| Compound | Symmetry | System | Theory | Zn Bader charge q (ground state) [e] | Δq_Bader(Zn) relative to the pristine bulk [e] |
|---|---|---|---|---|---|
| zinc-blende ZnS | F-43m | Al on Zn's site next to a vacancy of S, charge -1, atom: Zn with 3 S at 2.44 to 2.95 Å and 1 Al at 2.49 Å, 1.7 Å from the defect | r²SCAN | 0.29 | -0.65 |